{"formula": "Rb₃YBr₆", "sg": "R3̄, No. 148", "xc": "PBEsol", "remark": "doubtful", "hole effective mass mh* harmonically averaged over directions [m0]": 4.532}
{"formula": "K₄ZnNiSe₄", "sg": "C2/m, No. 12", "xc": "r2SCAN", "remark": "doubtful", "hole effective mass mh* harmonically averaged over directions [m0]": 0.631}